Formula, Space group, System, Functional, Remark, Result
Hg4MnSeTe4, I-4, -, r2SCAN+rVV10, -, largest site-resolved magnetic moment 4.32 μ_B; saturation magnetisation μ_0M_s 0.00 T; ferromagnetic stabilization energy relative to the lowest competing magnetic order -15 meV per magnetic atom
SnTe4Zr, Cmc21, "temperature: 300, doping: 20", a constant relaxation time in r2SCAN with spin-orbit coupling, -, Seebeck coefficient at 300 K and an electron concentration of 10²⁰ cm⁻³ in the constant relaxation time approximation -126 μV/K; thermopower at 300 K for hole doping of 10²⁰ cm⁻³ within the constant scattering time approximation 64 μV/K
O4TaV, I41md, -, hybrid DFT (HSE06), -, computed E_gap 2.77 eV
Cr8Cu7MnO32, P-1, -, r2SCAN+U, the magnetic order is undecided, largest site-resolved magnetic moment 4.09 μ_B; saturation magnetisation μ_0M_s 0.00 T; ferromagnetic stabilization energy relative to the lowest competing magnetic order -3 meV per magnetic atom
BaO2Sn, C2/c, -, DFT (r2SCAN), -, magnetic moment 0.00 μB/atom
Cr3Li4O16Ti3V2, Cm, -, DFT (r2SCAN), -, volume per atom 9.9 Å3/atom
CuLa5Ni4O20Sr5, P1, He interstitial (He_i), DFT (r2SCAN), -, interstitial helium binding energy -0.94 eV; volume change on inserting one He atom 3.7 Å^3; change in the cell's net magnetic moment due to a single helium interstitial 0.00 μ_B
Ag2CdSc, Fm-3m, -, DFT (r2SCAN), -, volume per atom 18.9 Å3/atom